Q: What does optB88-vdW give for tetragonal As₃Cs₂K₂Mg₄Sb (I4mm) (-1.5% equibiaxial strain in (001))?
A: The volume is 30.1 Å³/atom.

Q: What does r2SCAN+rVV10 give for triclinic Bi₂Ca₂O₇ (P1̄)?
A: The volume is 15.8 Å³/atom.

Q: What does N12 give for hexagonal AgSTl (P6̄m2)?
A: The volume is 24.0 Å³/atom.

Task: estimate the LDA result for tetragonal tin disulfide (I4/mcm).
Answer: volume 21.0 Å³/atom